According to r2SCAN+rVV10, the reaction BH2* + H* → BH* + H2(g) (elimination from an adsorbed fragment; the group's H leaves with the other site's H) at two neighbouring atoms of a step's edge (Si-BH2 and Si-H) on otherwise H-covered Si(001)-2×1 with unrebonded SB steps (4.73 nm² cell) (remark: other bonds change too; the path's product lies well above the lowest) has a zero-point energy correction to the reaction energy to the separated products of -0.17 eV.
At the PBEsol on HSE06 geometries level, niobium substituting for gallium (Nb_{Ga}) in GaN (charge +1, spin 1/2, about C1 symmetry, nucleus: Ga with 4 N at 1.93 to 1.97 Å, 3.18 Å from the atom with the most spin) shows a ⁶⁹Ga quadrupole coupling constant of 13.3 MHz and an integrated spin magnetization in the atom's Voronoi volume of 0.012 electrons.